Calculated properties

SnPbSSe (R3m), uniaxial strain ε = +1.6% along [11̄00] by r²SCAN+rVV10 → volume 26.8 Å³/atom
ZnSnS₂ (P3m1) by PET-MAD-S 1.6 (machine-learned potential) → volume 23.0 Å³/atom